With PBEsol+DMFT, we obtain for delafossite CuAlO2 [R-3m] (+1.5% biaxial strain in the (10-10) plane) a largest lasting moment of a d shell in the paramagnet of 0.006 μB and a largest instantaneous moment of a d shell of 0.354 μB. Calculations on tetragonal intermetallic Ti4AgZn [P4/mmm] with PBEsol+DMFT yield a largest lasting moment of a d shell in the paramagnet of 0.127 μB, a largest instantaneous moment of a d shell of 1.689 μB and a mass enhancement of the quasiparticles of 1.187.